- AlH2F adsorbed on Al-terminated Ni2Al3(10-11): detailed balance with unit sticking on optB88-vdW//rev-vdW-DF2 (remark: the same calculation in rev-vdW-DF2 missed its lab check on binding energies) log10 k_des (s⁻¹) at 200 °C -7.1, log10 k_des (s⁻¹) at 300 °C -2.9, log10 k_des (s⁻¹) at 400 °C 0.0
- Cu(P(CH3)3)(acac) adsorbed on Al/Cu-terminated η2-CuAl(001) (axes b < c < a), acac: acetylacetonate: detailed balance with unit sticking on rev-vdW-DF2 (remark: this method missed its lab check on binding energies) log10 k_des (s⁻¹) at 200 °C -15.6, log10 k_des (s⁻¹) at 300 °C -9.6, log10 k_des (s⁻¹) at 400 °C -5.5
- Al(N(CH3)2)2(CH3O) adsorbed on Al-terminated D023-ZrAl3(110): detailed balance with unit sticking on RPBE//rev-vdW-DF2 (remark: the same calculation in rev-vdW-DF2 missed its lab check on binding energies) log10 k_des (s⁻¹) at 200 °C 3.4, log10 k_des (s⁻¹) at 300 °C 6.5, log10 k_des (s⁻¹) at 400 °C 8.7
- SiCl3N(C(CH3)(NCH3))(CH3)* on NiSi(010), Ni/Si termination, axis setting b < a < c: detailed balance with unit sticking on r²SCAN+rVV10//rev-vdW-DF2 (remark: the same calculation in rev-vdW-DF2 missed its lab check on binding energies; a lower, chelated state may have been missed) log10 k_des (s⁻¹) at 200 °C -0.7, log10 k_des (s⁻¹) at 300 °C 3.0, log10 k_des (s⁻¹) at 400 °C 5.5
- Al(C2H5)2(EtCp) adsorbed on Al-terminated NiAl(100): detailed balance with unit sticking on optB88-vdW//rev-vdW-DF2 (remark: the same calculation in rev-vdW-DF2 missed its lab check on binding energies; an adsorbate's ring lies on the surface, and has nearly left its metal; some starts fell apart, so it may be short-lived) log10 k_des (s⁻¹) at 200 °C -11.7, log10 k_des (s⁻¹) at 300 °C -6.0, log10 k_des (s⁻¹) at 400 °C -2.1
- BH2I on Mo(111): detailed balance with unit sticking on rev-vdW-DF2 (remark: this method missed its lab check on binding energies; some starts fell apart, so it may be short-lived) log10 k_des (s⁻¹) at 200 °C 9.1, log10 k_des (s⁻¹) at 300 °C 10.1, log10 k_des (s⁻¹) at 400 °C 10.8
- 1,3-CHD/Pt(111), chd: 1,3-cyclohexadiene: detailed balance with unit sticking on RPBE//rev-vdW-DF2 (remark: the same calculation in rev-vdW-DF2 missed its lab check on binding energies) log10 k_des (s⁻¹) at 200 °C 11.3, log10 k_des (s⁻¹) at 300 °C 12.6, log10 k_des (s⁻¹) at 400 °C 13.4
- Ti(N(CH3)2)2Cl2 adsorbed on the mixed Si/Ti-terminated (0001) surface of Ti5Si3: detailed balance with unit sticking on r²SCAN+rVV10//rev-vdW-DF2 (remark: the same calculation in rev-vdW-DF2 missed its lab check on binding energies; run without spin, with rev-vdW-DF2's change with spin added) log10 k_des (s⁻¹) at 200 °C -17.3, log10 k_des (s⁻¹) at 300 °C -10.6, log10 k_des (s⁻¹) at 400 °C -6.0
- CF2CCHCCF adsorbed on Al/Cu-terminated θ-CuAl2 (101) slab: detailed balance with unit sticking on rev-vdW-DF2 (remark: this method missed its lab check on binding energies) log10 k_des (s⁻¹) at 200 °C -20.3, log10 k_des (s⁻¹) at 300 °C -13.3, log10 k_des (s⁻¹) at 400 °C -8.3
- SiCl2 on Rh(100): detailed balance with unit sticking on rev-vdW-DF2 (remark: this method missed its lab check on binding energies; some starts fell apart, so it may be short-lived) log10 k_des (s⁻¹) at 200 °C -20.5, log10 k_des (s⁻¹) at 300 °C -14.0, log10 k_des (s⁻¹) at 400 °C -9.5
- CoI2 adsorbed on the Co/Si termination of CoSi2(110): detailed balance with unit sticking on r²SCAN+rVV10//rev-vdW-DF2 (remark: the same calculation in rev-vdW-DF2 missed its lab check on binding energies) log10 k_des (s⁻¹) at 200 °C -17.8, log10 k_des (s⁻¹) at 300 °C -11.7, log10 k_des (s⁻¹) at 400 °C -7.4
- IrF4 on Ir(100): detailed balance with unit sticking on optB88-vdW//rev-vdW-DF2 (remark: the same calculation in rev-vdW-DF2 missed its lab check on binding energies) log10 k_des (s⁻¹) at 200 °C -15.5, log10 k_des (s⁻¹) at 300 °C -9.8, log10 k_des (s⁻¹) at 400 °C -5.8
- ScCl3 adsorbed on Sc/Si-terminated ScSi(010) (axes c < a < b): detailed balance with unit sticking on RPBE//rev-vdW-DF2 (remark: the same calculation in rev-vdW-DF2 missed its lab check on binding energies) log10 k_des (s⁻¹) at 200 °C -12.1, log10 k_des (s⁻¹) at 300 °C -7.0, log10 k_des (s⁻¹) at 400 °C -3.4
- Al(CH3)2Cl adsorbed on the Al/Ru termination of RuAl(110): detailed balance with unit sticking on RPBE//rev-vdW-DF2 (remark: the same calculation in rev-vdW-DF2 missed its lab check on binding energies; some starts fell apart, so it may be short-lived) log10 k_des (s⁻¹) at 200 °C 9.5, log10 k_des (s⁻¹) at 300 °C 10.9, log10 k_des (s⁻¹) at 400 °C 11.9
- surface-bound AlH2(MeNC(Me)NMe) on Co(0001), Me-amd: N,N'-dimethylacetamidinate: detailed balance with unit sticking on optB88-vdW//rev-vdW-DF2 (remark: the same calculation in rev-vdW-DF2 missed its lab check on binding energies) log10 k_des (s⁻¹) at 200 °C -4.1, log10 k_des (s⁻¹) at 300 °C 0.0, log10 k_des (s⁻¹) at 400 °C 2.9
- HI on a tetragonal MoSi2(110) surface terminated by both Mo and Si atoms: detailed balance with unit sticking on optB88-vdW//rev-vdW-DF2 (remark: the same calculation in rev-vdW-DF2 missed its lab check on binding energies) log10 k_des (s⁻¹) at 200 °C 6.8, log10 k_des (s⁻¹) at 300 °C 8.1, log10 k_des (s⁻¹) at 400 °C 9.0